Computed values

D024 Pt$_{3}$Ti, silicon atom occupying a platinum lattice site (site 2 of 2), 1 in every 24 substituted
functional: r2SCAN
remark: doubtful: the cell, or its vacuum, may be too small for this result
mean distance from the doped site to its 12 nearest neighbours: 2.765 Å

TiBaO$_{3}$ in C222$_{1}$, hafnium atom occupying a barium lattice site (site 1 of 2), 1 in every 6 substituted
functional: PBEsol
remark: doubtful: the result may have an error that comes from the set-up or the analysis
mean distance from the doped site to its 12 nearest neighbours: 2.684 Å

tausonite (TiSrO$_{3}$), barium atom occupying a strontium lattice site, 1 in every 8 substituted
functional: r2SCAN
remark: doubtful: a reported test of magnetic order or of stability may not show what is said of it
mean distance from the doped site to its 12 nearest neighbours: 2.806 Å

4H-Ag in P63/mmc, Fe substituting for Ag (site 1 of 2), 1 in 36
functional: PBEsol
mean distance from the doped site to its 12 nearest neighbours: 2.826 Å
change in volume per atom: -0.619 %

SnTi$_{3}$ in Pm$\bar{3}$m, cerium atom occupying a titanium lattice site, 1 in every 24 substituted
functional: PBEsol
mean distance from the doped site to its 12 nearest neighbours: 2.968 Å
change in volume per atom: 1.448 %

epsilon-Fe, substitutional nickel dopant, 1 in every 36 substituted
functional: r2SCAN
remark: doubtful: the cells may be in different spin or electronic states, so their differences needn't come from the stated change
mean distance from the doped site to its 12 nearest neighbours: 2.565 Å

Cu$_{3}$Au$_{5}$ in Cmmm, nickel atom occupying a gold lattice site (site 1 of 3), 1 in every 20 substituted
functional: r2SCAN
mean distance from the doped site to its 12 nearest neighbours: 2.740 Å
change in volume per atom: -1.644 %

LaGe3 in R-3m, Si substituting for Ge (12-fold site), 2.78% Si
functional: r2SCAN
mean distance from the doped site to its 12 nearest neighbours: 3.087 Å
change in volume per atom: -0.168 %

L12-ordered PtFe$_{3}$, sodium atom occupying an iron lattice site, 1 in every 24 substituted
functional: r2SCAN
mean distance from the doped site to its 12 nearest neighbours: 2.736 Å
change in volume per atom: 1.491 %

In$_{5}$Ag$_{8}$Ni in Amm2, zinc atom occupying an indium lattice site (site 2 of 5), dopant: Zn, 10%
functional: r2SCAN
mean distance from the doped site to its 12 nearest neighbours: 2.879 Å
change in volume per atom: -1.683 %

Cu15In4 in P4/mmm, Pt substituting for Cu (site 2 of 6), 6.67% Pt
functional: r2SCAN
mean distance from the doped site to its 12 nearest neighbours: 2.734 Å
change in volume per atom: 1.413 %

ZrCs$_{2}$Br$_{5}$I in I4mm, barium atom occupying a cesium lattice site, 1 in every 8 substituted
functional: r2SCAN
remark: doubtful: the result may have an error that comes from the set-up or the analysis
mean distance from the doped site to its 12 nearest neighbours: 3.830 Å

alpha′-Ag3In in Pm-3m, Ni substituting for Ag, 16.7% Ni
functional: r2SCAN
mean distance from the doped site to its 12 nearest neighbours: 2.906 Å
change in volume per atom: -5.468 %

L12 Co$_{3}$Ti, gallium atom occupying a cobalt lattice site, 1 in every 24 substituted
functional: r2SCAN
remark: doubtful: the cells may differ in a second way, such as a distortion that only some of them made, so their differences needn't come from the stated change
mean distance from the doped site to its 12 nearest neighbours: 2.585 Å
change in volume per atom: 0.760 %

alpha-Al, substitutional tantalum dopant, dopant: Ta, 1.85%
functional: r2SCAN
remark: doubtful: the k-mesh, or the interpolation on it, may be too coarse
mean distance from the doped site to its 12 nearest neighbours: 2.806 Å

hexagonal close-packed Mg, substitutional tin dopant, 1 in every 36 substituted
functional: r2SCAN
mean distance from the doped site to its 12 nearest neighbours: 3.175 Å
change in volume per atom: 0.116 %

Ru$_{2}$Sr$_{3}$LiO$_{9}$ in P$\bar{3}$, calcium atom occupying a strontium lattice site (site 1 of 2), 1 in every 9 substituted
functional: r2SCAN
remark: doubtful: the cell's symmetry or starting geometry may have kept it from a lower structure
mean distance from the doped site to its 12 nearest neighbours: 2.721 Å

perovskite SrGeO$_{3}$, zirconium atom occupying a strontium lattice site, 1 in every 8 substituted
functional: r2SCAN
remark: doubtful: the result may have an error that comes from the set-up or the analysis
mean distance from the doped site to its 12 nearest neighbours: 2.565 Å

2H-barium nickelate, Sc substituting for Ba, 1 out of 6
functional: HSE06
remark: doubtful: the result may have an error that comes from the set-up or the analysis
mean distance from the doped site to its 12 nearest neighbours: 2.795 Å

AlAg$_{5}$ in Pmmn, zinc atom occupying an aluminum lattice site, 1 in every 4 substituted
functional: r2SCAN
mean distance from the doped site to its 12 nearest neighbours: 2.868 Å
change in volume per atom: -0.194 %

Zn$_{3}$Ag$_{2}$Au$_{6}$ in C2/m, magnesium atom occupying a silver lattice site, 1 in every 6 substituted
functional: r2SCAN
mean distance from the doped site to its 12 nearest neighbours: 2.866 Å
change in volume per atom: 0.070 %

cubic perovskite FeSrO$_{3}$, zirconium atom occupying a strontium lattice site, dopant: Zr, 25%
functional: r2SCAN
remark: doubtful: the result may have an error that comes from the set-up or the analysis
mean distance from the doped site to its 12 nearest neighbours: 2.535 Å

rhombohedral perovskite AlLaO$_{3}$, scandium atom occupying a lanthanum lattice site, 1 in every 8 substituted
functional: HSE06
remark: doubtful: the result may have an error that comes from the set-up or the analysis
mean distance from the doped site to its 12 nearest neighbours: 2.616 Å

L10 AlMn, gallium atom occupying an aluminum lattice site, 1 in every 16 substituted
functional: r2SCAN
mean distance from the doped site to its 12 nearest neighbours: 2.666 Å
change in volume per atom: 0.067 %